First-principles data

compound; case; functional; remark; E_a for desorption of the gaseous product (Arrhenius, 250 °C) [eV]; log10(k_des/s⁻¹) of the gaseous product at 250 °C
a-SiO2 (4.1 OH/nm²); "reaction [C4H9O3P]H* + HfCl4 → [C4H9O3P]HfCl3* + HCl at a full inhibitor layer of butylphosphonic acid (bound by BuPO3H2 + OH* → PC4H10O3* + H2O; 3.4 per nm²), surface cell area 1.45 nm², p = 10 Pa"; transition-state theory on ωB97M-V//r2SCAN+rVV10; "not checked against measurements; a chelated product may be lower; one patch of a glass that a learned potential made; the separated products may be too high; the slab has a lower form; with estimated vibrations"; 0.44; 11.1